First-principles data

## hydroxylated (1̄11) face of monoclinic-phase HfO₂ bearing 2.3 terminal and 2.3 bridging OH groups per square nanometer, surface Hf atom (bonded to 6 O, and to O of the adsorbate; 1.6 Å below the adsorbate-free surface's top heavy atom; one of 2 alike) beside intact adsorbed SiPh(OMe)3, coverage 0.76 × 10¹⁴ cm⁻²
HSE06 ΔSCF on r2SCAN+rVV10 geometries results
remark: its lab check passed, but had no case like this; its calibration, in a metal, may not carry over; less sure for a transition metal in a compound
core-level Hf 4f7/2 binding energy (from the vacuum level of the adsorbate-free surface, calibrated to one measured line): 21.48 eV